DFT results

[r²SCAN+rVV10] aluminum selenide Al5Se8 [F-43m, no. 216]: shear modulus μ = 15 GPa, elastic modulus (E) = 41 GPa
[r²SCAN] Ba2MnRuO6 [C2/m]: shear modulus μ = 69 GPa, elastic modulus (E) = 173 GPa
[r²SCAN] La3GaOS5 [Pnma, no. 62]: shear modulus μ = 41 GPa, elastic modulus (E) = 105 GPa
[r²SCAN+rVV10] barium manganese fluoride BaMnF5 [P2_12_12_1, no. 19]: shear modulus μ = 24 GPa, elastic modulus (E) = 62 GPa
[LDA] zirconium aluminum carbide Zr4AlC3 [P6_3/mmc, no. 194]: shear modulus μ = 125 GPa, elastic modulus (E) = 301 GPa
[r²SCAN] calcium platinum germanide CaPtGe [Pnma, no. 62]: shear modulus μ = 40 GPa, elastic modulus (E) = 105 GPa
[r²SCAN] pseudowollastonite-type BaGeO3: shear modulus μ = 30 GPa, elastic modulus (E) = 78 GPa
[r²SCAN] Ca23PtHf4O32 [Cmmm]: shear modulus μ = 71 GPa, elastic modulus (E) = 175 GPa
[r²SCAN+rVV10] Sc2HfS4 [Cmmm]: shear modulus μ = 57 GPa, elastic modulus (E) = 139 GPa
[r²SCAN] Sc2Rh5SiB2 [P4/mbm, no. 127]: shear modulus μ = 109 GPa, elastic modulus (E) = 281 GPa
[r²SCAN] KCa2Si3O8(OH) [P-1]: shear modulus μ = 48 GPa, elastic modulus (E) = 123 GPa
[r²SCAN] palladium zinc silicide Pd2ZnSi [P2_1, no. 4]: shear modulus μ = 55 GPa, elastic modulus (E) = 147 GPa
[r²SCAN] cesium gold silicide CsAu3Si2 [P6/mmm, no. 191]: shear modulus μ = 12 GPa, elastic modulus (E) = 34 GPa
[r²SCAN+rVV10] calcium lead selenide CaPb3Se4 [Cmmm, no. 65]: shear modulus μ = 30 GPa, elastic modulus (E) = 77 GPa
[r²SCAN] γ-Ag5Cd8: shear modulus μ = 42 GPa, elastic modulus (E) = 106 GPa
[r²SCAN+rVV10] calcium gadolinium oxide Ca2GdO3 [P-3m1, no. 164]: shear modulus μ = 85 GPa, elastic modulus (E) = 211 GPa